Simulation summary

According to r2SCAN+rVV10, initially bare α-Al2O3(1-102), after replacing 4.1 O per nm² by 2 Br each (1.22 nm² cell) (remark: a rebuilt layer, which a real surface needn't reach) has an Ev of the slab's upper half relative to E_vac of -7.39 eV and a lowest empty level of the top half of the slab, measured from vacuum of -2.75 eV. According to r2SCAN+rVV10, initially bare anatase TiO2(001) carrying 3.1 substitutional S per nm² on O sites (A = 1.28 nm² per surface cell) (remark: the starting surface has a lower form) has an Ev of the slab's upper half relative to E_vac of -6.48 eV and a lowest empty level of the top half of the slab, measured from vacuum of -5.62 eV. At the r2SCAN+rVV10 level, the TiO2-terminated (001) surface of tetragonal SrTiO3, bare before adsorbing 2.5 HCl per nm² (A = 1.21 nm² per surface cell) shows an Ev of the slab's upper half relative to E_vac of -7.61 eV and a lowest empty level of the top half of the slab, measured from vacuum of -5.14 eV. According to r2SCAN+rVV10, a rearranged, initially bare monoclinic HfO2(001) surface at an adsorbed HBr coverage of 11.4 nm⁻² (A = 1.05 nm² per surface cell) (remark: a rebuilt layer, which a real surface needn't reach) has an Ev of the slab's upper half relative to E_vac of -7.54 eV and a lowest empty level of the top half of the slab, measured from vacuum of -3.67 eV. At the HSE06//r2SCAN+rVV10 level, O-covered buckled-dimer Si0.5Ge0.5(100)-p(2×2) (3.3 O per nm², starting from the bare surface) (A = 1.23 nm² per surface cell) (remark: a rebuilt layer, which a real surface needn't reach; one random arrangement of the alloy; r2SCAN+rVV10 missed its lab check on level shifts) shows an Ev of the slab's upper half relative to E_vac of -5.61 eV and a lowest empty level of the top half of the slab, measured from vacuum of -4.43 eV. According to r2SCAN+rVV10, the reconstructed (101) surface of α-cristobalite SiO2 with NH2, with 2.5 HCl per nm² adsorbed (A = 1.63 nm² per surface cell) (remark: the surface is metastable, as it has a lower form) has an Ev of the slab's upper half relative to E_vac of -6.33 eV and a lowest empty level of the top half of the slab, measured from vacuum of -1.25 eV. At the r2SCAN+rVV10 level, Ge(110), with one H on each top Ge atom, after replacing 6.6 H per nm² by Cl (1.36 nm² cell) (remark: this method missed its lab check on level shifts) shows an Ev of the slab's upper half relative to E_vac of -5.98 eV and a lowest empty level of the top half of the slab, measured from vacuum of -4.94 eV. According to HSE06//r2SCAN+rVV10, Cl/GaN(10-10) with 4.1 Cl atoms nm⁻² adsorbed on the originally clean surface (A = 0.99 nm² per surface cell) has an Ev of the slab's upper half relative to E_vac of -7.28 eV and a lowest empty level of the top half of the slab, measured from vacuum of -3.58 eV.